First-principles data

| Crystal | Symmetry | Method | Result |
|---|---|---|---|
| Sc3As | Pnma, orthorhombic | r²SCAN | interband part of Im ε(ω) at a photon energy of 3 eV 7.9; interband part of Im ε(ω) at a photon energy of 5 eV 8.6 |
| ordered TiGa0.2Al0.8 | P4/mmm, tetragonal | r²SCAN | first-neighbor distance r(Ti–Ga) 2.79 Å; Al–Al nearest-neighbor distance 2.81 Å; Ti–Ti nearest-neighbor distance 2.81 Å |
| UHg2Cs2Cl6 | C2/m, monoclinic | r2SCAN+rVV10 | magnetic moment on the uranium atom 1.89 μ_B |
| K3CmSi2O7 | P63/mmc | r²SCAN | conduction-band effective mass parallel to the ab plane 0.60 m₀; electron mass parallel to the c-axis 0.52 m₀ |
| BaPaUO6 | P-31c | r²SCAN | saturation magnetic polarisation Js 0.070 T |
| Pu2RbCl7 | Cmmm, orthorhombic | HSE06 | calculated minimum direct band gap 3.47 eV |
| Na2CsPS4 | I-42m, tetragonal | r2SCAN+rVV10 | Vzz(Cs) -3.79 ×10²¹ V/m²; ηQ(Cs) 0.00; abs(CQ) for Cs 0.314 MHz; highest ν_NQR(Cs) 0.067 MHz; Vzz(Na) 1.14 ×10²¹ V/m²; ηQ(Na) 0.00 |
| ordered K0.5Na0.5AlH4 | R-3m, rhombohedral | r²SCAN | Vzz(K) -0.77 ×10²¹ V/m²; ηQ(K) 0.00; abs(CQ) for K 1.13 MHz; highest ν_NQR(K) 0.563 MHz; Vzz(Na) -0.62 ×10²¹ V/m²; ηQ(Na) 0.00 |
| Cu4ScP2 | P42/mnm, tetragonal | r²SCAN | average volume per atom 13 A^3/atom |
| Pd5MgLaP2 | P4/mmm, tetragonal | r²SCAN | average volume per atom 16 A^3/atom |
| LaSrN4 | C2, monoclinic | r²SCAN | unscreened intraband plasma energy 4.70 eV; minimum Drude plasma frequency over polarization directions 2.77 eV; first (lowest) plasmon energy 3.09 eV; width of the transparent region above the plasmon frequency 0.07 eV; −Re(ε)/Im(ε) at a wavelength of 633 nm 3.9; solar absorptance of an opaque sample 36 % |
| CaYZnIn | F-43m | r²SCAN | bulk modulus 51 GPa |